formula & system & theory & remark & C$_{Q}$(⁶⁹Ga) [MHz] \\
\hline
GaN (gallium(III) nitride) & Fe-on-Ga substitution, charge 0, spin 5/2, about C3v symmetry, nucleus: Ga with 4 N at 1.94 to 1.95 Å, 3.19 Å from the atom with the most spin, mean of 6 alike & PBEsol on HSE06 geometries & the sign means little, as η is near 1 & -2.17 \\